DFT results

1. amorphous Ta38Ni26B22W14: r2SCAN meta-GGA (remark: a learned potential made the glass; this method failed its lab check) thermal conductivity κ at 100 K 1.76 W/m·K, thermal conductivity κ at 150 K 2.49 W/m·K, thermal conductivity κ at 200 K 3.21 W/m·K, thermal conductivity κ at 250 K 3.91 W/m·K, thermal conductivity κ at 400 K 6.02 W/m·K, thermal conductivity κ at 500 K 7.45 W/m·K
2. amorphous Zr65N35: r2SCAN meta-GGA (remark: a learned potential made the glass; some cells are partly ordered; this method failed its lab check) thermal conductivity κ at 600 K 6.39 W/m·K